{"compound": "Ba₃OS₂", "space_group": "#164", "method": "r²SCAN+rVV10", "hole mass (in the ab plane) [m_e]": 0.99, "hole mass (along c) [m_e]": 1.4}
{"compound": "Ca₄In₂O", "space_group": "#141", "method": "r2SCAN", "plasma frequency [eV]": 0.79, "rms Fermi velocity [×10⁵ m/s]": 2.21, "resistivity times mean free path [×10⁻¹⁶ Ω m²]": 195, "lowest plasma frequency [eV]": 0.78, "highest plasma frequency [eV]": 0.80, "resistivity times mean free path along best axis [×10⁻¹⁶ Ω m²]": 190}
{"compound": "NNbTi₂Zn", "space_group": "#123", "method": "r2SCAN", "electrons per atom (filled shells, Ti 3d)": 2.8, "band centre from the Fermi level (filled shells, Ti 3d) [eV]": -2.13, "electrons per atom (filled shells, Nb 4d)": 4.4, "band centre from the Fermi level (filled shells, Nb 4d) [eV]": -2.33, "electrons per atom (filled shells, Zn 3d)": 9.9, "band centre from the Fermi level (filled shells, Zn 3d) [eV]": -7.26}
{"compound": "NiIr4Ga5", "space_group": "P4/mmm", "method": "r2SCAN", "plasma frequency [eV]": 4.04, "rms Fermi velocity [×10⁵ m/s]": 4.77, "resistivity times mean free path [×10⁻¹⁶ Ω m²]": 17.5, "lowest plasma frequency [eV]": 3.69, "highest plasma frequency [eV]": 4.20, "resistivity times mean free path along best axis [×10⁻¹⁶ Ω m²]": 16.3}
{"compound": "α-tin(II) pyrophosphate", "space_group": "#14", "method": "r2SCAN", "mean Bader charge (Sn) [e]": 1.54, "mean Bader charge (P) [e]": 3.90, "mean Bader charge (O) [e]": -1.55}
{"compound": "La3NpO7", "space_group": "P-1", "method": "r2SCAN", "effective density of valence states at 300 K [per cm³]": 2.8e+20, "distance to the next valence band of its spin [eV]": 0.12, "distance to the valence top of the other spin [eV]": 1.78}
{"compound": "AgO₈Pd₆Y", "space_group": "#200", "method": "r2SCAN", "wavelength (dip in reflectance) [nm]": 500, "reflectance (dip in reflectance) [%]": 31}
{"compound": "Ga₃GeIr₂Sc₂", "space_group": "#8", "method": "r2SCAN", "bulk modulus [GPa]": 135}
{"compound": "C₁₄H₁₄Br₂N₆O", "space_group": "#2", "method": "r²SCAN+rVV10 shifted to the HSE06 gap", "refractive index at long wavelengths": 1.81, "electronic permittivity": 3.26, "refractive index at 589 nm": 1.86, "birefringence at long wavelengths": 0.474, "birefringence at 589 nm": 0.544, "Abbe number": 18}
{"compound": "CaPtInSn", "space_group": "Amm2", "method": "r2SCAN", "formation energy [eV/atom]": -0.81}
{"compound": "BaO₄SrZr", "space_group": "#107", "method": "r2SCAN", "formation energy [eV/atom]": -3.37}
{"compound": "GaHf₂NZr", "space_group": "#63", "method": "r2SCAN", "absorption of a small sphere in water (400 to 700 nm) [μm²/μm³]": 15, "absorption of a small sphere in water (700 to 1350 nm) [μm²/μm³]": 6.5}
{"compound": "B₃F₁₂Gd", "space_group": "#176", "method": "HSE06", "calculated least direct gap [eV]": 8.96}
{"compound": "NOZr₆", "space_group": "#163", "method": "r2SCAN", "mean Bader charge (Zr) [e]": 0.58, "mean Bader charge (O) [e]": -1.51, "mean Bader charge (N) [e]": -1.96}
{"compound": "Mg₄Pd₅Sn₆", "space_group": "#160", "method": "r2SCAN", "states at the Fermi level [per eV per atom]": 0.39}
{"compound": "C18H16O4S2", "space_group": "P-1", "method": "r²SCAN+rVV10", "electron density of states mass [m_e]": 10, "effective density of conduction states at 300 K [per cm³]": 8.3e+20, "distance to the next conduction band [eV]": 1.56, "hole mass [m_e]": 5.1, "hole density of states mass [m_e]": 7.7, "effective density of valence states at 300 K [per cm³]": 5.4e+20}